Computed values

Hf₃Ni₄Si₂ (space group P31m, No. 157), neutral missing Hf atom, periodic cell with 27 atoms; PBEsol; density of states within about 0.4 eV of the Fermi level 0.725 states/eV per atom
PtAu₇ (space group Fm3̄m, No. 225), neutral missing Pt atom, periodic cell with 32 atoms; r²SCAN+SOC; density of states within about 0.4 eV of the Fermi level 0.312 states/eV per atom
Au₃Cu₁₃ (space group Amm2, No. 38); HISS; density of states within about 0.4 eV of the Fermi level 0.213 states/eV per atom
Fe₅Pt₂PdNi₂ (space group P4mm, No. 99), substitutional Mo on the Fe site (next to 4 Fe and 8 Ni), with 20% molybdenum; LDA (remark: doubtful); density of states within about 0.4 eV of the Fermi level 0.968 states/eV per atom; spin polarisation near the Fermi level -9.93 %; net spin moment of the cell 0.402 μB; largest spin moment on one atom 2.847 μB
BaLaNi2As2 (space group P-3m1), Sn substituting for As, 1 in 8; PBEsol; density of states within about 0.4 eV of the Fermi level 0.726 states/eV per atom
HfTi3Ge2Si6 (space group C2); PBEsol; density of states within about 0.4 eV of the Fermi level 0.350 states/eV per atom
Heusler MnCo₂Si, substitutional Hf on the Co site, sublattice concentration 1/16; HSE06; density of states within about 0.4 eV of the Fermi level 0.258 states/eV per atom; spin polarisation near the Fermi level 15.63 %; net spin moment of the cell 41.67 μB; largest spin moment on one atom 3.586 μB
Sr₂Pd₄SnSb₃ (space group P4̄m2, No. 115), neutral Sr interstitial, periodic cell with 30 atoms; PBEsol; density of states within about 0.4 eV of the Fermi level 0.446 states/eV per atom
ZrCd₃ (space group Pm3̄m, No. 221), neutral antisite Cd on the Zr sublattice, periodic cell with 32 atoms; PBEsol; density of states within about 0.4 eV of the Fermi level 0.693 states/eV per atom
Heusler MgNi₂In; MS1; density of states within about 0.4 eV of the Fermi level 0.610 states/eV per atom
SrWGaO₅ (space group C2/c, No. 15), substitutional Ta on the W site, sublattice concentration 1/4; v2-sregTM; density of states within about 0.4 eV of the Fermi level 0.281 states/eV per atom
Ti₂PdSi₂ (space group C2/m, No. 12); LDA; density of states within about 0.4 eV of the Fermi level 0.633 states/eV per atom
Pt2NiPdAu2Ga2 (space group P4mm); HSE12s; density of states within about 0.4 eV of the Fermi level 0.226 states/eV per atom; energy of mixing from PtPdAuGa and PtNiAuGa in the P4mm structure 16.34 meV/atom
Pt₃Ni₅ (space group C2/m, No. 12), substitutional Pb on the Pt site (site 2 of 2), sublattice concentration 1/9; OFR2; density of states within about 0.4 eV of the Fermi level 1.288 states/eV per atom; spin polarisation near the Fermi level -53.98 %; net spin moment of the cell 11.45 μB; largest spin moment on one atom 0.768 μB
Hf₂Nb₂In (space group I4/mmm, No. 139), substitutional Sn on the In site, sublattice concentration 1/5; HSE06; density of states within about 0.4 eV of the Fermi level 0.706 states/eV per atom
MoGeO₄ (space group I4₁md, No. 109); MS1; density of states within about 0.4 eV of the Fermi level 0.130 states/eV per atom; spin polarisation near the Fermi level 96.37 %; largest spin moment on one atom 1.763 μB
BaPtBi (space group P6₃/mmc, No. 194); PBEsol; density of states within about 0.4 eV of the Fermi level 0.760 states/eV per atom
Sc2Zr2BiAs (space group I4mm); r²SCAN+SOC; density of states within about 0.4 eV of the Fermi level 0.834 states/eV per atom
Co₅In₂Ni (space group Cm, No. 8); HSE12s; density of states within about 0.4 eV of the Fermi level 0.183 states/eV per atom; spin polarisation near the Fermi level 14.53 %; largest spin moment on one atom 2.474 μB
Sc₄Ga₃Si (space group Pmm2, No. 25), neutral missing Si atom, periodic cell with 32 atoms; r2SCAN; density of states within about 0.4 eV of the Fermi level 0.743 states/eV per atom
Y₅InSe₄ (space group I4/m, No. 87), neutral Y interstitial, periodic cell with 30 atoms; r²SCAN-L; density of states within about 0.4 eV of the Fermi level 0.436 states/eV per atom
La₈GeSe₇ (space group I4/mmm, No. 139), neutral missing La atom (site 3 of 3), periodic cell with 32 atoms; r2SCAN; density of states within about 0.4 eV of the Fermi level 0.469 states/eV per atom
ordered Hf₀.₅Ti₀.₅Nb₃ (space group Cmmm, No. 65), substitutional Ta on the Nb site (next to 2 Hf, 10 Nb and 2 Ti), sublattice concentration 1/24; PBEsol; density of states within about 0.4 eV of the Fermi level 1.490 states/eV per atom
Pd₅AuAl₆ (space group P2/m, No. 10), substitutional In on the Pd site (site 2 of 3), sublattice concentration 1/20; HISS; density of states within about 0.4 eV of the Fermi level 0.200 states/eV per atom
Nb₅BGe₃ (space group P6₃/mcm, No. 193), neutral missing Ge atom, periodic cell with 36 atoms; r²SCAN+SOC; density of states within about 0.4 eV of the Fermi level 0.467 states/eV per atom
Ga₂AlN₂P (space group P3m1, No. 156), substitutional In on the Ga site (next to 4 N), sublattice concentration 1/8; r2SCAN; density of states within about 0.4 eV of the Fermi level 0.055 states/eV per atom
HfCrAl6 (space group P4/mmm); HSE06; density of states within about 0.4 eV of the Fermi level 0.246 states/eV per atom; spin polarisation near the Fermi level -30.04 %; largest spin moment on one atom 3.355 μB
yttrium tetraboride (space group P4/mbm, No. 127); HISS; density of states within about 0.4 eV of the Fermi level 0.092 states/eV per atom
ScZrTi2P2 (space group I4mm), neutral P vacancy (next to 4 Sc, 4 Ti and 1 Zr), 30-atom cell; r²SCAN+D3(BJ); density of states within about 0.4 eV of the Fermi level 0.707 states/eV per atom
MnFe₂Co₈Ni (space group Cmm2, No. 35), neutral missing Co atom (next to 11 Co and 1 Ni), periodic cell with 36 atoms; r2SCAN; density of states within about 0.4 eV of the Fermi level 0.814 states/eV per atom; spin polarisation near the Fermi level -64.79 %; largest spin moment on one atom 3.567 μB
Co₅Ag₂Cu (space group P3m1, No. 156), substitutional Cd on the Ag site (next to 6 Ag and 6 Co), with 12.5% cadmium; LDA; density of states within about 0.4 eV of the Fermi level 0.939 states/eV per atom; spin polarisation near the Fermi level -54.37 %; net spin moment of the cell 31.09 μB; largest spin moment on one atom 1.613 μB
Zr₃AlC₂ MAX phase (space group P6₃/mmc, No. 194); r²SCAN-L; density of states within about 0.4 eV of the Fermi level 0.289 states/eV per atom